{"formula": "reactant complex of the gas-phase reaction Mo(CO)5 + Si(OH)3(Si(OH)3) → Mo(Si(OH)3)2(CO)5", "case": "singlet; second reactant: a molecular model of an oxygen vacancy, which is an Si-Si bond; surface modeled: silica", "xc": "PBE0-D3(BJ)//ωB97X-D3(BJ)", "remark": "not checked against measurements", "enthalpy change from the free reactants at 298 K [kJ/mol]": -96.3}
{"formula": "initial complex formed between MoO₂(NH₂)Br and NH₃ in the gas phase before protolytic cleavage to MoO₂(NH₂)₂ and HBr", "case": "singlet spin state", "xc": "ωB97M-V//ωB97X-D3(BJ)", "remark": "not checked against measurements", "enthalpy change from the free reactants at 298 K [kJ/mol]": -54.5}
{"formula": "reactant complex of the gas-phase protolysis Ir(acac)3 + CH3OH → Ir(CH3O)(acac)2 + Hacac", "case": "singlet; Hacac: acetylacetone (enol), acac: acetylacetonate", "xc": "PBE0-D3(BJ)//ωB97X-D3(BJ)", "remark": "not checked against measurements", "enthalpy change from the free reactants at 298 K [kJ/mol]": -35.8}
{"formula": "the reactant complex of the gas-phase protolysis Mo(N(CH3)2)4 + HCOOH → Mo(N(CH3)2)3(HCOO) + HN(CH3)2", "case": "singlet", "xc": "r²SCAN-D4//ωB97X-D3(BJ)", "remark": "not checked against measurements", "enthalpy change from the free reactants at 298 K [kJ/mol]": -44.6}
{"formula": "entrance-channel complex of the gas-phase IrCl(CO)₃ + SiCl₃ → Ir(CO)₃ + SiCl₄ abstraction", "case": "spin multiplicity 2", "xc": "r²SCAN-D4//ωB97X-D3(BJ)", "remark": "not checked against measurements; strong spin-orbit coupling is left out", "enthalpy change from the free reactants at 298 K [kJ/mol]": -155.8}
{"formula": "reactant complex of the gas-phase protolysis Cu(P(CH3)3)(acac) + N2H4 → Cu(P(CH3)3)(NH2NH) + Hacac", "case": "singlet; Hacac: acetylacetone (enol), acac: acetylacetonate", "xc": "PW6B95-D3(BJ)//ωB97X-D3(BJ)", "remark": "not checked against measurements", "enthalpy change from the free reactants at 298 K [kJ/mol]": -40.3}
{"formula": "reactant-side complex (gas-phase insertion, SiCl(CH₃)₃ + SiHCl → CH₃SiHClSiCl(CH₃)CH₃)", "case": "singlet spin state", "xc": "ωB97M-V//ωB97X-D3(BJ)", "remark": "not checked against measurements", "enthalpy change from the free reactants at 298 K [kJ/mol]": -34.4}
{"formula": "reactant complex of the gas-phase protolysis Rh(Me-amd)(CO)2 + N2H4 → Rh(NH2NH)(CO)2 + HMe-amd", "case": "singlet; HMe-amd: N,N'-dimethylacetamidine, Me-amd: N,N'-dimethylacetamidinate", "xc": "r²SCAN-D4//ωB97X-D3(BJ)", "remark": "not checked against measurements", "enthalpy change from the free reactants at 298 K [kJ/mol]": -25.5}
{"formula": "reactant complex of the gas-phase oxidative addition Rh(acac) + HF → RhH(acac)F", "case": "triplet; acac: acetylacetonate", "xc": "PW6B95-D3(BJ)//ωB97X-D3(BJ)", "remark": "not checked against measurements; a ground state's spin is unsure", "enthalpy change from the free reactants at 298 K [kJ/mol]": -45.0}
{"formula": "product complex for the gas-phase ligand-exchange reaction In(CH₃)₃ + TiCl₄ → In(CH₃)₂Cl + Ti(CH₃)Cl₃", "case": "singlet spin state", "xc": "r²SCAN-D4//ωB97X-D3(BJ)", "remark": "not checked against measurements", "enthalpy change from the free reactants at 298 K [kJ/mol]": -63.5}
{"formula": "product complex of the gas-phase abstraction TaH3Cp2 + Br → TaH2Cp2 + HBr", "case": "spin multiplicity 2", "xc": "r²SCAN-D4//ωB97X-D3(BJ)", "remark": "not checked against measurements; strong spin-orbit coupling is left out", "enthalpy change from the free reactants at 298 K [kJ/mol]": -146.5}
{"formula": "reactant complex of the gas-phase oxidative addition Rh(C2H4)(acac) + HBr → RhH(C2H4)(acac)Br", "case": "singlet; acac: acetylacetonate", "xc": "PW6B95-D3(BJ)//ωB97X-D3(BJ)", "remark": "not checked against measurements", "enthalpy change from the free reactants at 298 K [kJ/mol]": -71.1}
{"formula": "the reactant complex of the gas-phase ligand exchange BH2Br + AlH3 → BH3 + AlH2Br", "case": "singlet", "xc": "PBE0-D3(BJ)//ωB97X-D3(BJ)", "remark": "not checked against measurements", "enthalpy change from the free reactants at 298 K [kJ/mol]": -139.9}
{"formula": "reactant complex of the gas-phase protolysis Ru(Me-amd)2(CO)2 + CH3CH(CH3)OH → Ru(CH3CH(CH3)O)(Me-amd)(CO)2 + HMe-amd", "case": "singlet; HMe-amd: N,N'-dimethylacetamidine, Me-amd: N,N'-dimethylacetamidinate", "xc": "r²SCAN-D4//ωB97X-D3(BJ)", "remark": "not checked against measurements", "enthalpy change from the free reactants at 298 K [kJ/mol]": -32.3}
{"formula": "reactant complex of the gas-phase ligand exchange NbCp(CO)4 + AlH3 → NbH(CO)4 + AlH2Cp", "case": "singlet spin state", "xc": "PW6B95-D3(BJ)//ωB97X-D3(BJ)", "remark": "not checked against measurements", "enthalpy change from the free reactants at 298 K [kJ/mol]": -38.0}
{"formula": "the reactant complex of the gas-phase protolysis PtF6 + HN(CH3)2 → Pt(N(CH3)2)F5 + HF", "case": "triplet", "xc": "PBE0-D3(BJ)//ωB97X-D3(BJ)", "remark": "not checked against measurements; strong spin-orbit coupling is left out", "enthalpy change from the free reactants at 298 K [kJ/mol]": -264.7}
{"formula": "intermediate of the gas-phase oxidative addition MoHCp(CO)2 + CH4 → MoH2(CH3)Cp(CO)2", "case": "off-path singlet with both the original and the newly formed bonds", "xc": "PW6B95-D3(BJ)//ωB97X-D3(BJ)", "remark": "not checked against measurements", "enthalpy change from the free reactants at 298 K [kJ/mol]": -41.8}
{"formula": "product complex of the gas-phase abstraction Ti(N(CH3)2)2Cl2 + NH2 → Ti(CH3NCH2)(N(CH3)2)Cl2 + NH3", "case": "spin multiplicity 2", "xc": "r²SCAN-D4//ωB97X-D3(BJ)", "remark": "not checked against measurements", "enthalpy change from the free reactants at 298 K [kJ/mol]": -112.3}
{"formula": "pre-reaction complex of the gas-phase abstraction Al(N(CH₃)₂)3 + F → Al(CH₃NCH₂)(N(CH₃)₂)2 + HF", "case": "spin multiplicity 2", "xc": "PBE0-D3(BJ)//ωB97X-D3(BJ)", "remark": "not checked against measurements", "enthalpy change from the free reactants at 298 K [kJ/mol]": -426.6}
{"formula": "gas-phase NbF₅···SiCl(CH₃)₃ adduct formed prior to ligand exchange to NbClF₄ and SiF(CH₃)₃", "case": "singlet spin state", "xc": "r²SCAN-D4//ωB97X-D3(BJ)", "remark": "not checked against measurements", "enthalpy change from the free reactants at 298 K [kJ/mol]": -40.3}
{"formula": "reactant complex of the gas-phase insertion Ti(N(CH3)2)2Cl2 + SiCl2 → Ti(N(CH3)2)2(SiCl3)Cl", "case": "singlet spin state", "xc": "r²SCAN-D4//ωB97X-D3(BJ)", "remark": "not checked against measurements", "enthalpy change from the free reactants at 298 K [kJ/mol]": -41.8}
{"formula": "reactant complex of the gas-phase abstraction Pt(acac)2 + O → Pt(CH3C(O)CHC(CH2)O)(acac) + OH", "case": "triplet; acac: acetylacetonate", "xc": "PW6B95-D3(BJ)//ωB97X-D3(BJ)", "remark": "not checked against measurements", "enthalpy change from the free reactants at 298 K [kJ/mol]": -26.5}
{"formula": "product adduct of the vapor-phase abstraction step Zn(CH₃)₂ + O → Zn(CH₂)(CH₃) + OH", "case": "triplet multiplicity", "xc": "r²SCAN-D4//ωB97X-D3(BJ)", "remark": "not checked against measurements; a structure keeps a stray imaginary mode", "enthalpy change from the free reactants at 298 K [kJ/mol]": -179.3}
{"formula": "initial complex formed between In(CH₃)₂(NH₂) and NH₃ in the gas phase before protolytic cleavage to In(CH₃)(NH₂)₂ and CH₄", "case": "singlet spin state", "xc": "r²SCAN-D4//ωB97X-D3(BJ)", "remark": "not checked against measurements", "enthalpy change from the free reactants at 298 K [kJ/mol]": -62.6}